Simulation summary

dielectric-dependent PBE0 predicts that the a-B$_{0.8}$Hf$_{0.2}$O$_{1.6}$/4H-SiC insulator-semiconductor interface (remark: a learned potential made the glass) has a calculated insulator gap of 9.036 eV.